Simulation summary

Q: What does RPBE+D3 give for substitutional Bi on the Te site (site 2 of 2) in Mg$_{4}$S$_{3}$Te in Pm, No. 6 (1 of 4 replaced) (remark: doubtful)?
A: The total spin moment per cell is 0.332 Bohr magnetons and the max. atomic spin moment m$_{s}$ is 0.110 Bohr magnetons.

Q: What does DFT-HSE06 give for a neutral vacancy on the Al sublattice (site 1 of 2) in InAl$_{2}$BP$_{4}$ in P3m1, No. 156 (cell size N$_{atoms}$ = 32) (remark: doubtful)?
A: The total spin moment per cell is 0.500 Bohr magnetons and the max. atomic spin moment m$_{s}$ is 0.092 Bohr magnetons.